Calculations on the reaction Ir(MeCp)* → Ir* + (MeCp)* on Ir(111) with optB88-vdW//rev-vdW-DF2 (remark: this method puts whole depositions too far uphill) yield a reaction energy relative to isolated adsorbed species, without coadsorbate interactions of 0.75 eV.

Calculations on solid Zr(C4H14NSi2)(OiPr)(C5H5)2 (C4H14NSi2 has SMILES C[SiH](C)[N-][SiH](C)C) (molecular crystal, space group P21/c, 4 formula units per primitive cell, an ordered model of a disordered crystal) with rev-vdW-DF2 (remark: this method missed its lab check on differences between like compounds; this functional's sublimation energies depend on the pseudopotentials) yield a static energy of sublimation ΔE_sub, phonons and molecular vibrations excluded of 123.7 kJ/mol, an enthalpy of sublimation at 298 K, estimated as the static sublimation energy minus 2RT of 118.8 kJ/mol, a negative of the intermolecular contribution to the lattice energy (−U_inter) of 127.0 kJ/mol and a negative of the intramolecular strain energy in the crystal of -3.3 kJ/mol.

Calculations on an O atom (in O2S; bonded to S) of reacted SO2 (inserted into a surface Si-O bond) on amorphous SiO2 with a surface OH density of 4.1 nm⁻² (surface coverage 0.69 nm⁻²) with PBEsol ΔSCF on r2SCAN+rVV10 geometries (remark: its lab check passed, but had no case like this; one small patch, and a learned potential made the glass; the surface is metastable, as it has a lower form; other products may be lower) yield an O 1s core-electron binding energy (CEBE) from the adsorbate-free substrate's vacuum level on a scale anchored to one measured line of 538.21 eV and a ΔBE(O 1s) vs. the substrate peak of 0.05 eV.

With LAK + Boltzmann transport with a constant mean free path, we obtain for NbS (niobium monosulfide) [No. 187] (r2SCAN-relaxed structure) (remark: not checked against measurements) a three-axis average of the transverse orbital MR at a field-mean free path product of 100 T nm of 0.38 %, a three-axis average of the transverse orbital MR at a field-mean free path product of 1000 T nm of 17 %, a longitudinal orbital MR (three-axis average, field × mean free path = 100 T nm) of 0.21 % and a longitudinal orbital MR (three-axis average, field × mean free path = 1000 T nm) of 11 %.

With DFT-r2SCAN, we obtain for a Ga atom (bonded to 5 O; 2.70 Å from the defect) at interstitial H (charge -1; as a hydroxyl; nearest metals Ga at 2.4 Å, In at 2.4 Å, Ga at 2.4 Å, In at 2.7 Å and Ga at 2.7 Å) in amorphous indium-gallium oxide (2:1 In:Ga) (remark: not checked against measurements; a learned potential made the glass; the structure isn't a minimum in HSE06; metals trap two of the electrons, and in HSE06 such forms are almost never as stable as charge +1; without the cell's charged background, about 0.2 eV higher per unit of positive charge; with the core hole its sign may differ) an initial-state Ga 1s binding energy relative to the average for gallium in the defect-free film of -0.18 eV and a Ga 1s binding energy shift in the initial-state approximation, relative to the same atom without the defect of -0.11 eV.

With DFT-r2SCAN, we obtain for an O atom (bonded to 2 In and 1 Ga; 2.83 Å from the defect) at an O vacancy (charge 0; the missing O was bonded to 1 In and 2 Ga; nearest metals In at 1.5 Å, Ga at 1.7 Å, Ga at 2.8 Å, Zn at 3.2 Å and Zn at 3.3 Å) in a-InGaZnO (In:Ga:Zn = 2:1:1) (remark: not checked against measurements; a learned potential made the glass; with the core hole its sign may differ) an initial-state O 1s binding energy relative to the average for oxygen in the defect-free film of -0.10 eV and an O 1s binding energy shift in the initial-state approximation, relative to the same atom without the defect of 0.15 eV.

With r2SCAN+rVV10 on rescaled rev-vdW-DF2 geometries, we obtain for outward F diffusion at Si-terminated C54 TiSi2(111) (axes a < b < c, the most weakly bound atom of an adsorbed layer of 10.3 F atoms/nm² (7 per cell), with the others left on the surface, from its most stable site 2.15 to 4.3 Å deep to that up to 2.15 Å deep) (remark: not checked against measurements; the clean surface is partly reconstructed; the layer reconstructs the surface, and other reconstructions may be lower; metastable, as a structure with a displaced host atom lies lower; the saddle leads to a state with a displaced host atom) a zero-point-exclusive overall barrier height of 0.25 eV.

Calculations on Se on Si's site next to interstitial F in diamond cubic Si [Fd-3m] (charge 0, C1 but nearly Cs symmetry) with PBEsol at r2SCAN's lattice yield a bond length r(F–Si) at the defect centre (64-site cell, one-point Brillouin-zone sampling) of 1.639 Å.

With RPBE, we obtain for Mo substituting for Si at the tetragonal MoSi2(110)/N-terminated WC-type TaN(0001) coincidence interface (antisite coverage of 1 per 0.71 nm², lattice matching 4:9 (surface cells), θ = 0.1°, ε(TaN) = 2.8%, 2.5%) (remark: the same calculation in r2SCAN missed its lab check; an idealized interface, with no sites tried inside the TaN; the fracture surfaces are metastable) a change in work of separation per antisite atom from the Rice–Wang model, antisite on the MoSi2 fracture surface, negative for embrittlement of -0.35 eV.

Calculations on the surface dissociation step C2H4* + * → CH2CH* + H* on Al/Rh-terminated RhAl(110) with r2SCAN+rVV10//rev-vdW-DF2 (remark: not checked against measurements) yield a reaction energy relative to isolated adsorbed species, without coadsorbate interactions of 0.22 eV.

Calculations on polar orthorhombic HfO2 (space group Pca2_1) with 6.25% of the cations replaced by La and 3.12% by W (unstressed, one Hf29La2WO64 SQS, +P to −P along the lowest unconstrained path located, 32 f.u. switched) with DFT (LDA) (remark: not checked against measurements) yield a switching barrier E_b of 36.4 meV per formula unit.

Calculations on a C atom (bonded to 3 F and C; one of 2 alike) of intact adsorbed hexafluoroacetylacetone (enol) on amorphous Al2O3 with a surface OH density of 7.2 nm⁻² (surface coverage 0.90 nm⁻²) with PBEsol ΔSCF on r2SCAN+rVV10 geometries (remark: not checked against measurements; one small patch, and a learned potential made the glass; the surface is metastable, as it has a lower form; less sure, as electrons probably drifted into a level that the hole pulls down) yield a C 1s core-level shift with respect to the C atom of gaseous hexafluoroacetylacetone that is bonded to 3 F and C and lies 1.34, 1.34, 1.34 and 1.52 Å from its heavy neighbours of -1.23 eV.

With rev-vdW-DF2, we obtain for C–N bond cleavage in chemisorbed CN, leaving C and N adatoms on Co(0001) a C-N bond length in the transition state (breaking bond) of 1.82 Å, an imaginary frequency of the transition state (magnitude, rigid slab) of 592 1/cm, a net Bader charge of the adsorbate at the transition state of -1.21 e and a ZPE difference between transition state and initial state of -0.05 eV.

With scalar-relativistic ωB97M-V, we obtain for the germanium–tungsten neutral-atom pair in isolation (most stable electronic state found within the spin-unrestricted approach) (remark: unlike r2SCAN's) a difference between the numbers of majority- and minority-spin electrons at 2 Å of 2.

With HSE06 on r2SCAN geometries, we obtain for a Ga atom (bonded to 4 O; 2.76 Å from the defect) at an O vacancy holding two H (charge 0; as two H on metals; the missing O was bonded to 3 In and 1 Zn; nearest metals Zn at 1.9 Å, In at 2.2 Å, In at 2.2 Å, In at 2.3 Å and Zn at 3.0 Å) in amorphous InGaZnO4 (a-InGaZnO4) (remark: such values missed their lab check; a learned potential made the glass) a ⁷¹Ga quadrupolar coupling constant C_Q of -19.1 MHz.

With RPBE//r2SCAN+rVV10, we obtain for the removal of one surface atom as ZrCl4(g) on initially adsorbate-free monoclinic ZrO2(-111) after uptake of 5.3 HCl per nm² (A = 1.33 nm² per surface cell) (remark: not checked against measurements; a rebuilt layer, which a real surface needn't reach; an upper bound) a removal energy of the most easily removed site found, with surface species providing any ligands of 2.45 eV.